Calculated properties

When the (0 0 1) surface plane of barite-type strontium sulfate (O-terminated, with O and Sr beneath, from the bulk band edges) is calculated with HSE06, the EA is 0.6 eV. We ran r2SCAN on the (1 1 0) surface plane of Al3GaN4 [P-43m] (Al2N2-terminated, with GaAlN2 beneath, from the bulk band edges) and found that its EA is 2.3 eV. We ran HSE06 on the (001) surface of Sc3WO7 [C2221] (ending in Sc2O3 over 2 O, from the bulk band edges) and found that its EA is 2.1 eV. When the (1 1 0) surface plane of Cd2MgO3 [Cmc21] (O-terminated, with Cd beneath, from the bulk band edges) is calculated with r2SCAN, the EA is 4.9 eV. We ran r²SCAN+U on the (110) surface of MgFe2O4 [Fd-3m] (ending in half a plane of O over half a plane of Fe, half a plane of O and MgFeO2, from the bulk band edges) and found that its EA is 4.4 eV. We ran HSE06 on the (0 1 -1) surface plane of BaSi7P10 [P1] (P-terminated, with Si and P beneath, from the bulk band edges) and found that its EA is 3.8 eV. When the (01-12) surface plane of LiSbF6 (lithium hexafluoroantimonate) [R-3] (F-terminated, with 2 F beneath, from the bulk band edges) is calculated with HSE06, the EA is 4.7 eV. We ran r2SCAN on the (10-10) surface plane of SnCuNd3S7 [P63] (terminated by half a layer of Cu, with S beneath, from the bulk band edges) (remark: 4f levels left out) and found that its EA is 3.7 eV.